Simulation summary

Compound	Symmetry	System	Theory	Result
TiSn3O8	P2/c	-	r2SCAN+rVV10	G 95 GPa; Young's modulus of elasticity 248 GPa
Ti23RuO48	Cm	element: O	r2SCAN+U	O vacancy formation energy E_vac at the surface 4.36 eV